Simulation summary

When O<sub>2</sub>TeY<sub>2</sub> [#139] (temperature: 300) is calculated with Boltzmann equation in PET-MAD, on a structure that the potential relaxed and DFT didn't, the wave-like tunneling fraction of κ<sub>L</sub> at 300 K from the Boltzmann transport equation with a machine learning potential is 1 %, the relative contribution of four-phonon processes to the scattering of heat-carrying modes at 300 K, from the Boltzmann transport equation with a machine-learned potential is 12 % and the phonon mean free path at 50% cumulative lattice thermal conductivity at 300 K (BTE, machine-learning potential) is 19.0 nm.
We ran Boltzmann equation in PET-MAD, on a structure that the potential relaxed and DFT didn't on Y8O8TeS3 [P-3m1] (temperature: 300) and found that its wave-like tunneling fraction of κ<sub>L</sub> at 300 K from the Boltzmann transport equation with a machine learning potential is 2 %, its relative contribution of four-phonon processes to the scattering of heat-carrying modes at 300 K, from the Boltzmann transport equation with a machine-learned potential is 3 % and its phonon mean free path at 50% cumulative lattice thermal conductivity at 300 K (BTE, machine-learning potential) is 32.0 nm.
When CuNaO<sub>4</sub>Rh<sub>2</sub> [#164] (temperature: 300) is calculated with Boltzmann equation in PET-MAD, on a structure that the potential relaxed and DFT didn't, the wave-like tunneling fraction of κ<sub>L</sub> at 300 K from the Boltzmann transport equation with a machine learning potential is 1 %, the relative contribution of four-phonon processes to the scattering of heat-carrying modes at 300 K, from the Boltzmann transport equation with a machine-learned potential is 7 % and the phonon mean free path at 50% cumulative lattice thermal conductivity at 300 K (BTE, machine-learning potential) is 55.2 nm.
When CsSb<sub>2</sub>Zn [#14] (temperature: 300) is calculated with Boltzmann equation in PET-MAD, on a structure that the potential relaxed and DFT didn't, the wave-like tunneling fraction of κ<sub>L</sub> at 300 K from the Boltzmann transport equation with a machine learning potential is 25 %, the relative contribution of four-phonon processes to the scattering of heat-carrying modes at 300 K, from the Boltzmann transport equation with a machine-learned potential is 18 % and the phonon mean free path at 50% cumulative lattice thermal conductivity at 300 K (BTE, machine-learning potential) is 7.6 nm.
When Cs2NaAsO4 [P21/m] (temperature: 300) is calculated with Boltzmann equation in PET-MAD, on a structure that the potential relaxed and DFT didn't, the wave-like tunneling fraction of κ<sub>L</sub> at 300 K from the Boltzmann transport equation with a machine learning potential is 23 %, the relative contribution of four-phonon processes to the scattering of heat-carrying modes at 300 K, from the Boltzmann transport equation with a machine-learned potential is 16 % and the phonon mean free path at 50% cumulative lattice thermal conductivity at 300 K (BTE, machine-learning potential) is 6.4 nm.
When Ba<sub>2</sub>S<sub>3</sub>Zn [#62] (temperature: 300) is calculated with Boltzmann equation in PET-MAD, on a structure that the potential relaxed and DFT didn't, the wave-like tunneling fraction of κ<sub>L</sub> at 300 K from the Boltzmann transport equation with a machine learning potential is 12 %, the relative contribution of four-phonon processes to the scattering of heat-carrying modes at 300 K, from the Boltzmann transport equation with a machine-learned potential is 5 % and the phonon mean free path at 50% cumulative lattice thermal conductivity at 300 K (BTE, machine-learning potential) is 21.4 nm.
We ran Boltzmann equation in PET-MAD, on a structure that the potential relaxed and DFT didn't on B<sub>8</sub>CaO<sub>6</sub> [#147] (temperature: 300) and found that its wave-like tunneling fraction of κ<sub>L</sub> at 300 K from the Boltzmann transport equation with a machine learning potential is 6 %, its relative contribution of four-phonon processes to the scattering of heat-carrying modes at 300 K, from the Boltzmann transport equation with a machine-learned potential is 10 % and its phonon mean free path at 50% cumulative lattice thermal conductivity at 300 K (BTE, machine-learning potential) is 21.0 nm.
When Ca2BeAs2 [P-6m2] (temperature: 300) is calculated with Boltzmann equation in PET-MAD, on a structure that the potential relaxed and DFT didn't, the wave-like tunneling fraction of κ<sub>L</sub> at 300 K from the Boltzmann transport equation with a machine learning potential is 2 %, the relative contribution of four-phonon processes to the scattering of heat-carrying modes at 300 K, from the Boltzmann transport equation with a machine-learned potential is 9 % and the phonon mean free path at 50% cumulative lattice thermal conductivity at 300 K (BTE, machine-learning potential) is 15.9 nm.
When YBO3 [R-3c] (temperature: 300, grain: 20) is calculated with Boltzmann equation in PET-MAD, on a structure that the potential relaxed and DFT didn't, the wave-like tunneling fraction of κ<sub>L</sub> at 300 K from the Boltzmann transport equation with a machine learning potential is 6 %, the relative contribution of four-phonon processes to the scattering of heat-carrying modes at 300 K, from the Boltzmann transport equation with a machine-learned potential is 8 %, the phonon mean free path at 50% cumulative lattice thermal conductivity at 300 K (BTE, machine-learning potential) is 14.9 nm and the κ<sub>l</sub>,avg (grain size 20 nm, 300 K, MLIP-BTE) is 3.74 W/mK.
When Na<sub>4</sub>O<sub>5</sub>U [#87] (temperature: 300) is calculated with Boltzmann equation in PET-OMat, on a structure that the potential relaxed and DFT didn't, the wave-like tunneling fraction of κ<sub>L</sub> at 300 K from the Boltzmann transport equation with a machine learning potential is 7 %, the relative contribution of four-phonon processes to the scattering of heat-carrying modes at 300 K, from the Boltzmann transport equation with a machine-learned potential is 12 % and the phonon mean free path at 50% cumulative lattice thermal conductivity at 300 K (BTE, machine-learning potential) is 33.7 nm.
We ran Boltzmann equation in PET-MAD, on a structure that the potential relaxed and DFT didn't on PdS<sub>2</sub>Se<sub>2</sub>Zr [#164] (temperature: 300) and found that its wave-like tunneling fraction of κ<sub>L</sub> at 300 K from the Boltzmann transport equation with a machine learning potential is 0.0 %, its relative contribution of four-phonon processes to the scattering of heat-carrying modes at 300 K, from the Boltzmann transport equation with a machine-learned potential is 6 % and its phonon mean free path at 50% cumulative lattice thermal conductivity at 300 K (BTE, machine-learning potential) is 64.6 nm.
When AcLaO<sub>2</sub>Te [#123] (temperature: 300) is calculated with Boltzmann equation in PET-MAD, on a structure that the potential relaxed and DFT didn't, the wave-like tunneling fraction of κ<sub>L</sub> at 300 K from the Boltzmann transport equation with a machine learning potential is 2 %, the relative contribution of four-phonon processes to the scattering of heat-carrying modes at 300 K, from the Boltzmann transport equation with a machine-learned potential is 11 % and the phonon mean free path at 50% cumulative lattice thermal conductivity at 300 K (BTE, machine-learning potential) is 33.3 nm.